Calculations on K2MgSnI6 (R3) with r²SCAN+rVV10 yield a density of 4.02 g/cm³, an energy above competing phases of 51 meV/atom and a cohesive energy of 2.74 eV/atom.
Calculations on monoclinic LaO9P3 (C2/m, No. 12) with DFT-r2SCAN yield a density of 3.39 g/cm³, an energy above competing phases of 6 meV/atom and a cohesive energy of 5.77 eV/atom. When LaO9P3 (amorphous) is measured, the density is 3.26 g/cm³ (melt-quenched glass).
Calculations on tetragonal Ge2Rh4Sc (P42/mnm, No. 136) with DFT-r2SCAN yield a density of 9.13 g/cm³, an energy above competing phases of 145 meV/atom, a cohesive energy of 5.44 eV/atom and a states at Fermi level of 0.54 per eV per atom.
Calculations on orthorhombic AuH2Pd2 (Imm2, No. 44) with DFT-r2SCAN yield a density of 12.46 g/cm³, an energy above competing phases of 52 meV/atom, a cohesive energy of 3.31 eV/atom and a states at Fermi level of 0.226 per eV per atom.
Calculations on tetragonal Cu4MgP2 (P42/mnm, No. 136) with DFT-r2SCAN yield a density of 5.97 g/cm³, an energy above competing phases of 10 meV/atom, a cohesive energy of 3.70 eV/atom and a states at Fermi level of 0.14 per eV per atom.
With DFT-r2SCAN, we obtain for cubic Lu2RuZn (Fm-3m, No. 225) a density of 11.14 g/cm³, an energy above competing phases of 52 meV/atom, a cohesive energy of 4.55 eV/atom and a states at Fermi level of 0.54 per eV per atom.
Calculations on tetragonal BiNaZn (P4/nmm, No. 129) with r²SCAN+rVV10 yield a density of 6.51 g/cm³, an energy above competing phases of 12 meV/atom, a cohesive energy of 2.05 eV/atom and a states at Fermi level of 0.11 per eV per atom.
With DFT-PBEsol, we obtain for tetragonal Be2Ir2Lu (I4/mmm, No. 139) a density of 13.38 g/cm³ and a states at Fermi level of 0.36 per eV per atom.
With DFT-r2SCAN, we obtain for Ta2Ni2H3 (Cm) a density of 12.36 g/cm³, an energy above competing phases of 56 meV/atom, a cohesive energy of 4.77 eV/atom and a states at Fermi level of 0.39 per eV per atom.
Calculations on rhombohedral AsLiSn (R3m, No. 160) with DFT-r2SCAN yield a density of 4.55 g/cm³, an energy above competing phases of 51 meV/atom and a cohesive energy of 2.94 eV/atom.
With DFT-r2SCAN, we obtain for monoclinic GeLi2MgO4 (P2/c, No. 13) a density of 4.25 g/cm³, an energy above competing phases of 27 meV/atom and a cohesive energy of 4.82 eV/atom.
With DFT-r2SCAN, we obtain for tetragonal Cs3Ga4In4Sn (I-4m2, No. 119) a density of 5.34 g/cm³, an energy above competing phases of 91 meV/atom, a cohesive energy of 2.36 eV/atom and a states at Fermi level of 0.43 per eV per atom.
With r²SCAN+rVV10, we obtain for tetragonal Cd3I2Te2 (P-4m2, No. 115) a density of 5.35 g/cm³, an energy above competing phases of 19 meV/atom and a cohesive energy of 2.28 eV/atom.
With DFT-r2SCAN, we obtain for ZnAl7 (Fm-3m) a density of 3.36 g/cm³, an energy above competing phases of 23 meV/atom, a cohesive energy of 3.31 eV/atom and a states at Fermi level of 0.31 per eV per atom.
With r²SCAN+D4, we obtain for trigonal Al2CF2 (P-3m1, No. 164) a density of 3.33 g/cm³.
With r²SCAN+rVV10, we obtain for triclinic F10H4K3Rh (P-1, No. 2) a density of 2.94 g/cm³, an energy above competing phases of 19 meV/atom and a cohesive energy of 3.73 eV/atom.
With DFT-r2SCAN, we obtain for rhombohedral S2ThY (R-3m, No. 166) a density of 7.18 g/cm³, an energy above competing phases of 14 meV/atom, a cohesive energy of 6.13 eV/atom and a states at Fermi level of 0.52 per eV per atom.
Calculations on monoclinic NaS4TaTi (P2/m, No. 10) with DFT-PBEsol yield a density of 4.58 g/cm³ and a states at Fermi level of 0.52 per eV per atom.
With DFT-r2SCAN, we obtain for rhombohedral Cu6H2Ni (R-3m, No. 166) a density of 8.71 g/cm³, an energy above competing phases of 30 meV/atom, a cohesive energy of 3.61 eV/atom and a states at Fermi level of 0.26 per eV per atom.
With DFT-r2SCAN, we obtain for rhombohedral As2Li4Sr (R-3m, No. 166) a density of 3.28 g/cm³, an energy above competing phases of -13 meV/atom and a cohesive energy of 2.98 eV/atom.
With DFT-r2SCAN, we obtain for tetragonal GeK3Rh (P4/nmm, No. 129) a density of 2.22 g/cm³, an energy above competing phases of 16 meV/atom, a cohesive energy of 2.65 eV/atom and a states at Fermi level of 0.42 per eV per atom.
Calculations on KNaMg2F6 (I4mm) with DFT-r2SCAN yield a density of 3.05 g/cm³ and a cohesive energy of 4.58 eV/atom.
With r²SCAN+rVV10, we obtain for monoclinic Hf4N4O (Cm, No. 8) a density of 11.57 g/cm³, a cohesive energy of 7.64 eV/atom and a states at Fermi level of 0.294 per eV per atom.
Calculations on InGaF4 (Cmcm) with DFT-r2SCAN yield a density of 4.57 g/cm³, an energy above competing phases of 29 meV/atom and a cohesive energy of 3.99 eV/atom.